DFT results

[DFT-LDA] CrIr3 (P63/mmc), +2.25% strain along [0001], no Poisson relaxation (remark: doubtful): E(ε) − E(0) = 14.45 meV atom⁻¹, uniaxial tensile stress (negative in compression) = 15.34 GPa
[PET-OMAD-S (machine-learned potential)] Ba2CuO3 (Immm), biaxial ε∥ = -0.8%, (001) plane: E(ε) − E(0) = 1.062 meV atom⁻¹, mean in-plane stress σ∥ (positive = tensile) = -1.268 GPa
[r2SCAN meta-GGA] K3SbO4 (P-43n), biaxial ε∥ = -1.5%, (001) plane: E(ε) − E(0) = 2.689 meV atom⁻¹, mean in-plane stress σ∥ (positive = tensile) = -1.232 GPa
[GGA-PBEsol] Sn4Ge2Se3Te3 (P2/m), biaxial ε∥ = -0.5%, (001) plane: E(ε) − E(0) = 0.362 meV atom⁻¹, mean in-plane stress σ∥ (positive = tensile) = -0.395 GPa
[rVV10] CH3F2NOS (P-1), biaxial ε∥ = -2%, (100) plane: E(ε) − E(0) = 0.534 meV atom⁻¹, mean in-plane stress σ∥ (positive = tensile) = -0.397 GPa
[GGA-PBEsol] In2AlN2As (P3m1), biaxial ε∥ = -2%, (0001) plane (remark: doubtful): E(ε) − E(0) = 8.326 meV atom⁻¹
[PET-MAD-S 1.6+D3(BJ) (machine-learned potential)] Hg2Zn5S7 (I-4m2), (001) biaxial strain, ε∥ = -3%, ε⊥ = 0: E(ε) − E(0) = 18.96 meV atom⁻¹, mean in-plane stress σ∥ (positive = tensile) = -5.167 GPa
[MACE-MPA-0 (machine-learned potential)] Hf2Ge (I4/mcm), [001] axis strained uniaxially by +1%: E(ε) − E(0) = 1.112 meV atom⁻¹, uniaxial tensile stress (negative in compression) = 1.833 GPa
[r2SCAN meta-GGA] Nb2RuCo3 (R-3m), +3% biaxial strain in the (0001) plane (remark: doubtful): E(ε) − E(0) = 29.06 meV atom⁻¹
[r2SCAN meta-GGA] AuVF6 (R-3), +3% strain along [0001], no Poisson relaxation: E(ε) − E(0) = 0.081 meV atom⁻¹, uniaxial tensile stress (negative in compression) = 0.812 GPa
[SevenNet-l3i5 (machine-learned potential)] ScInAlN3 (P3m1), +1.2% uniaxial strain along [0001]: E(ε) − E(0) = 0.827 meV atom⁻¹, uniaxial tensile stress (negative in compression) = 1.624 GPa
[r²SCAN+D3(BJ)] elemental sulfur (S) (Pnnm), biaxial ε∥ = -3%, (001) plane: E(ε) − E(0) = 4.708 meV atom⁻¹, mean in-plane stress σ∥ (positive = tensile) = -0.944 GPa